First-principles data

[DD-PBE0 on HSE06 geometries] 4H-SiC (space group #186), N atom occupying a C lattice site next to a P atom occupying a C lattice site (N(C)–P(C)), 4H polytype, charge +1, spin 1/2, on the hexagonal site of C and the hexagonal site of C, about C1 symmetry, nucleus: C with 4 Si at 1.85 to 1.89 Å, 1.85 Å from the atom with the most spin (remark: sensitive to the k-mesh): isotropic ¹³C hyperfine coupling a = 55.1 MHz, axial ¹³C hyperfine coupling b (A∥ = a + 2b) = 2.03 MHz, net spin on the atom (in its Voronoi cell) = 0.038 electrons
[PBEsol on HSE06 geometries] cubic diamond (C), As-vacancy complex (As(C)–V(C)), charge +1, spin 1, about D3d symmetry, nucleus: C with 3 C at 1.51 to 1.54 Å and 1 As at 2.02 Å, with the most spin, mean of 6 alike: isotropic ¹³C hyperfine coupling a = 20.2 MHz, axial ¹³C hyperfine coupling b (A∥ = a + 2b) = 8.94 MHz, net spin on the atom (in its Voronoi cell) = 0.155 electrons